Calculated properties

formula; space group; system; method; workfunction [eV]
Hf2Hg; #139; (103) surface; r2SCAN+rVV10; 4.43
BaPt; #194; (21-30) surface; r2SCAN+rVV10; 2.36
LaRhGe; #129; (001) surface; DFT-r2SCAN; 2.21
CaBe2Ge2-type LaPt2Ge2; -; (103) surface; DFT-r2SCAN; 3.97